| Crystal | Space group | System | Theory | Result |
|---|---|---|---|---|
| orthorhombic Ge4HfSc | Amm2 | - | r2SCAN meta-GGA | average volume per atom 18.1 Å³ per atom |
| rhombohedral AsInTeZn | R3m | (11-20) surface | the study of adsorption in HSE06+D4 (starting from r²SCAN's structures) | ΔE_ads of H (HSE06-D4) 0.47 eV |
| cubic AgNY3 | Pm-3m | (210) surface | r2SCAN meta-GGA | surface energy σ 1.26 J/m2 |
| Na2GeO3 | Cmc21 | start: r²SCAN | G0W0@r²SCAN | minimum direct gap from r²SCAN-based G₀W₀ 6.58 eV; lowest direct bandgap relative to the fundamental bandgap (one-shot GW from r2SCAN) 0.25 eV |